Simulation summary

ScAl₃O₆ [Cm, #8]
functional: MACE-MPA-0 (machine-learned potential)
lowest optical-branch frequency at the BZ center (negative for an imaginary mode): 122.9 cm^-1

HfTaSnS₆ [P3m1, #156]
functional: PBE+D3(BJ)
DOS within ~0.2 eV of E_F: 0.256 states/eV per atom

ordered LiTa₀.₅Nb₀.₅O₃ [R3, #146], -2% biaxial strain in the (0001) plane
functional: PBEsol
unit-cell edge length a: 5.035 angstrom
unit cell dimension c: 13.97 angstrom
volumetric mass density: 6.233 g cm⁻³
average nearest-neighbor distance: 1.916 angstrom
smallest first-neighbour distance of tantalum: 1.901 angstrom
longest Ta–neighbour distance in the first coordination sphere: 2.078 angstrom

In3Al3PAs5 [P3m1], -3% biaxial strain in the (0001) plane
functional: LDA
strain component in the direction normal to (0001): 1.824 %

ordered Cs₀.₅Li₀.₅Ge [Imm2, #44]
functional: PET-MAD-S 1.6 (machine-learned potential)
remark: doubtful: it relaxed to a cell whose proportions differ from the given one's by over 8%
lowest optical-branch frequency at the BZ center (negative for an imaginary mode): 37.59 cm^-1

Ta₃WC₄ [C2/m, #12]
functional: PBEsol
DOS within ~0.2 eV of E_F: 0.326 states/eV per atom

TmHg [Pm-3m]
functional: PBE+D3+U
net magnetic moment μ: 0.72 Bohr magnetons per atom

rocksalt PbTe, +2.4% uniaxial strain along [001]
functional: PBEsol
volumetric mass density: 8.185 g cm⁻³
average nearest-neighbor distance: 3.212 angstrom
smallest first-neighbour distance of lead: 3.212 angstrom
longest Pb–neighbour distance in the first coordination sphere: 3.292 angstrom
average strain perpendicular to the loading direction: -0.086 %
lab value: unstrained PbTe (NaCl-type, Fm-3m): density 8.219 g/cm³